- Tl2Zn3F8 [C2/m]: r2SCAN+rVV10 magnetic moment 0.00 μB per atom
- MnZrO3 [R-3]: r2SCAN+U magnetic moment 0.00 μB per atom
- MgPd14Pt [P4/mmm]: DFT (r2SCAN) magnetic moment 0.30 μB per atom
- Bi3NbO7 [C2221]: r2SCAN+rVV10 magnetic moment 0.00 μB per atom